Simulation summary

Formula  System  Functional  Remark  Mixing enthalpy ΔH_mix with respect to CrCl3 and CrBr3 in the same 2D structure [meV/atom]
CrBr2Cl  sheet  HSE  doubtful: it includes the strain energy of another functional's geometry  3.359
Cr2Br5Cl  2D slab  GGA-PBE  doubtful: it includes the strain energy of another functional's geometry  1.597